DFT results

Calculations on Mo2 Si6 V1 [No. 21] (cell parameters taken from Ti2VSi6) with LAK yield an electronic DOS in a window of about ±0.2 eV centered on the Fermi energy of 0.293 states/eV per atom.
Calculations on K2 Na2 O1 Se1 [No. 99] ((100) plane strained biaxially by +0.8%) with DFT (PBEsol) (remark: without LO-TO splitting) yield an ω_max(Γ) of 249 cm-1.
With r2SCAN meta-GGA, we obtain for In5 Sb3 Se3 [No. 25] an a-axis length of 4.450 Å, a lattice parameter b of 13.28 Å, a c lattice constant of 6.381 Å, a ρ of 5.178 g/cc and an average distance from each atom to its closest neighbor of 2.665 Å.
With HSE06 hybrid DFT, we obtain for Cs2 Li1 Na1 Te2 [No. 115] a theoretical band gap of 3.1 eV.
With AM05, we obtain for Cu1 Mo1 Ti1 [No. 129] ((100) plane strained biaxially by -1.5%) an electronic DOS in a window of about ±0.2 eV centered on the Fermi energy of 0.533 states/eV per atom.
With HSE06 hybrid DFT, we obtain for Co1 Nb1 Ti4 [No. 123] (shear strain of +2.25% between the [001] and [100] directions) a theoretical band gap of 0.0 eV.
With r2SCAN meta-GGA, we obtain for Mo3 Rh1 [No. 71] a ρ of 10.64 g/cc, an average distance from each atom to its closest neighbor of 2.632 Å, an a-axis length of 3.253 Å, a lattice parameter b of 4.377 Å, a c lattice constant of 8.564 Å and an average nearest-neighbor distance at the 14-coordinate Rh site of 2.890 Å.
Calculations on Ca1 Ir1 Ru1 Si2 [No. 119] (cell parameters taken from CaIrRuGe2) with HSE06 hybrid DFT yield a theoretical band gap of 0.0 eV.
With DFT-LDA, we obtain for Al4 C1 O3 S1 [No. 36] a theoretical band gap of 3.9 eV.
Calculations on LaSc5O9 [Cm] (-1.6% uniaxial strain along [010]) with r2SCAN meta-GGA yield an elastic strain energy of 2.201 meV atom⁻¹ and a tension-positive uniaxial stress of -3.722 GPa.
With DFT-LDA, we obtain for K1 S2 Sc1 [No. 164] a reciprocal of the direction-averaged inverse hole effective mass of 0.444 m0.
With HSE06+D3(BJ), we obtain for Bi3 S3 Sb1 Te3 [No. 6] (-1.6% axial strain in the [010] direction) a theoretical band gap of 0.9 eV.
Calculations on Be1 Li1 P1 [No. 129] (-0.75% axial strain in the [001] direction) with HSE06@PBE yield a theoretical band gap of 1.8 eV.
With DFT (PBEsol), we obtain for Ta4Mo3 [P6/mmm] a K_0 of 232 GPa.
Calculations on Br3 F1 [No. 36] (under an applied pressure of 2 GPa) with HSE06+D3 yield a longest F bond length in the first coordination shell of 1.865 Å and a volume strain ε_V of -18.56 %.
With M05-2X, we obtain for In1 La1 Na2 Te4 [No. 10] a theoretical direct gap E_g,dir of 2.911 eV.
Calculations on Cu2 La1 Ni3 [No. 191] ((0001) biaxial strain, ε_∥ = +2.4%, ε_⊥ = 0) with r2SCAN meta-GGA yield a theoretical band gap of 0.0 eV. Experimentally, unstrained Cu2 La1 Ni3 (Haucke compound, P6/mmm) has a band gap of 0 eV (a metal, no gap).
With DFT (PBEsol), we obtain for Ag2 Br4 I2 Te1 [No. 87] (cell parameters taken from K2TeBr4I2) a theoretical direct gap E_g,dir of 1.435 eV.
With DFT (PBEsol), we obtain for Hf5Ga2C3 [R-3m] a theoretical band gap of 0.0 eV.
With DFT-LDA, we obtain for Ge1 Ir1 [No. 198] an electronic DOS in a window of about ±0.2 eV centered on the Fermi energy of 0.165 states/eV per atom.
Calculations on LGSe (LiGaSe2) [No. 115] with PET-MAD-S 1.6 (machine-learned potential) yield a polycrystalline shear modulus in the Voigt-Reuss-Hill approximation of 20.22 GPa, a modulus of elasticity (Hill average) of 51.95 GPa, a second-order elastic constant C11 of 90.10 GPa, a second-order elastic constant C12 of 10.02 GPa, a second-order elastic constant C13 of 26.65 GPa and a second-order elastic constant C33 of 57.53 GPa.
With DFT (PBEsol), we obtain for In1 Mg2 Sn1 Sr1 [No. 107] (shear strain of +1.8% between the [110] and [001] directions) an electronic DOS in a window of about ±0.2 eV centered on the Fermi energy of 0.264 states/eV per atom, an elastic strain energy of 0.895 meV atom⁻¹ and a σ_shear of 0.577 GPa.
With r2SCAN0, we obtain for As1 Be1 Li1 [No. 186] a theoretical direct gap E_g,dir of 3.343 eV.
Calculations on H4 S1 Y2 [No. 166] with PET-OMat-S+D3(BJ) (machine-learned potential) yield a K_0 of 90 GPa.
Calculations on Cd4 Se1 Te5 Zn2 [No. 8] with BLYP yield a CBM effective mass of 0.06 m0.
Calculations on Ti3NbC [Pm-3m] with r2SCAN+SOC yield an atomic volume of 15 Å^3/atom.
Calculations on Co4 Mg1 Y1 [No. 216] with PET-OMat-S (machine-learned potential) yield a polycrystalline shear modulus in the Voigt-Reuss-Hill approximation of 33.56 GPa, a modulus of elasticity (Hill average) of 91.36 GPa, a second-order elastic constant C11 of 143.9 GPa, a second-order elastic constant C12 of 92.33 GPa, a second-order elastic constant C44 of 40.05 GPa and a polycrystalline Poisson's ratio ν (Hill average) of 0.361.
With r2SCAN meta-GGA, we obtain for O1 Sb1 Te1 [No. 139] a ρ of 6.621 g/cc, an average distance from each atom to its closest neighbor of 2.455 Å, an a-axis length of 3.970 Å, a c lattice constant of 16.89 Å and a Te-site bond distance averaged over the first neighbor shell of 2.739 Å.
Calculations on Cu3 Rh2 [No. 166] with DFT-LDA yield an electronic DOS in a window of about ±0.2 eV centered on the Fermi energy of 1.567 states/eV per atom and a highest spin moment of any atom of 0.002 μ_B.
With HSE06 hybrid DFT, we obtain for Mg4 O7 Zn3 [No. 139] a theoretical band gap of 3.7 eV.
Calculations on CaSc2O4 [Fd-3m] with r2SCAN+D3(BJ) yield a static ε_r of 16.
With PET-OMat-S (machine-learned potential), we obtain for Nb2NiAl3 [P63/mmc] a formation enthalpy of -0.5 eV per atom.